According to r2SCAN+rVV10, a free-standing (-101) film of 8 cation layers cut from monoclinic (P21/c) HfO2 (with 1 NH3 taken up on each face per 35 Å² cell) (remark: not checked against measurements; sensitive to the arrangement of H) has a spacing between cation layers 7 and 8 (counted from the face with the higher vacuum level) of 1.852 Å.

According to r2SCAN+rVV10, a free-standing (001) film of 8 cation layers cut from polar orthorhombic (Pca21) Hf0.5Zr0.5O2 (polar axis c, Hf and Zr in alternate planes, bare, faces named by its polarization as cut) (remark: not checked against measurements; the film left that phase as it relaxed, and what it became depends on the search) has a spacing between cation layers 7 and 8 (counted from the polarization's positive face) of 2.741 Å.

At the r2SCAN+rVV10 level, an isolated slab with 10 metal-atom layers built from bulk ferroelectric Pca21 ZrO2 in the (111) orientation (polar along c, each face carrying 4 H2O per 46 Å² cell, with 1 H⁺ fewer on the positive face and 1 more on the negative face) (remark: not checked against measurements) shows a spacing between cation layers 7 and 8 (counted from the polarization's positive face) of 2.967 Å, a spacing between cation layers 8 and 9 (counted from the polarization's positive face) of 2.964 Å and a spacing between cation layers 9 and 10 (counted from the polarization's positive face) of 2.957 Å.